Computed values

| Compound | Space group | Method | Formation energy [eV/atom] | measured |
|---|---|---|---|---|
| Na$_{6}$Si$_{3}$OS$_{8}$ | P2$_{1}$/c, #14 | vdW-DF3-opt2 | -1.25 | - |
| WOCl4 | I4 | HSE06 | -1.22 | formation enthalpy = -689 kJ/mol (tetragonal) |
| Sr$_{2}$(VO)$_{3}$(SeO$_{3}$)$_{5}$ | Pnma, #62 | r²SCAN | -1.84 | - |
| half-Heusler ZrCoSb | - | optB88-vdW | -0.76 | - |
| Cr3Si-type Mo$_{3}$Al | - | AM05 | -0.24 | - |
| In6S7 | P21/m | PBE | -0.52 | - |
| chalcopyrite ZnSnAs2 | I-42d | r2SCAN, corrected for spin-orbit coupling | -0.26 | formation enthalpy = -0.152 eV/atom |
| Ba2ZnWO6 | Fm-3m | revPBE+D3 | -2.43 | - |
| thallium bismuth telluride | R$\bar{3}$m, #166 | HSE06 | -0.34 | - |
| CsYHgSe3 | Cmcm | LAK | -1.32 | - |
| copper aluminum ditelluride | I$\bar{4}$2d, #122 | AM05 | -0.28 | - |
| indium(III) telluride | Imm2, #44 | BEEF-vdW, with its ensemble's spread | -0.31 | In2Te3 (ZnS type, F-43m): formation enthalpy = -199 kJ/mol (298 K) |